First-principles data

[r2SCAN meta-GGA] RbHo(SeO4)2 in P-3: mean Bader charge (Rb) = 0.91 e, mean Bader charge (Ho) = 2.33 e, mean Bader charge (Se) = 3.03 e, mean Bader charge (O) = -1.16 e
[r2SCAN meta-GGA] Ce2Fe12Co5 in R-3m: mean Bader charge (Ce) = 1.38 e, mean Bader charge (Fe) = -0.10 e, mean Bader charge (Co) = -0.32 e
[r²SCAN+rVV10] K2MgNp2Se6 in C2/m: mean Bader charge (K) = 0.81 e, mean Bader charge (Mg) = 1.69 e, mean Bader charge (Np) = 1.92 e, mean Bader charge (Se) = -1.19 e
[r2SCAN meta-GGA] ScZrB4 in P6/mmm: mean Bader charge (Sc) = 1.58 e, mean Bader charge (Zr) = 1.67 e, mean Bader charge (B) = -0.81 e
[r2SCAN meta-GGA] LuPdAs in P-62m: mean Bader charge (Lu) = 1.70 e, mean Bader charge (Pd) = -0.60 e, mean Bader charge (As) = -1.10 e
[r2SCAN meta-GGA] La2PdAgZn4 in Amm2: mean Bader charge (La) = 1.40 e, mean Bader charge (Pd) = -1.03 e, mean Bader charge (Ag) = -0.79 e, mean Bader charge (Zn) = -0.25 e
[r2SCAN meta-GGA] Sr2Zn5Si in Cmcm: mean Bader charge (Sr) = 1.34 e, mean Bader charge (Zn) = -0.32 e, mean Bader charge (Si) = -1.09 e
[r2SCAN meta-GGA] hexagonal molybdenum phosphide: mean Bader charge (Mo) = 0.80 e, mean Bader charge (P) = -0.80 e